Simulation summary

Within r2SCANh, IrRhTiHfLi$_2$GeSi [R3m] is found to have a calculated least direct gap of 2.18 eV, a density of 9.46 g/cm³ and an energy above competing phases of 13 meV/atom.

Within r2SCAN+U, Ni$_2$SrBa$_6$O$_9$ [I4mm] is found to have a calculated least direct gap of 2.18 eV.

Within r2SCAN+rVV10, CuBe3AlTe5 [P1] is found to have a calculated least direct gap of 2.30 eV.

Within DFT-HSE06, In$_2$Ba$_3$O$_6$ [I4/mmm] is found to have a calculated least direct gap of 2.89 eV, a density of 6.44 g/cm³ and an energy above competing phases of -7 meV/atom.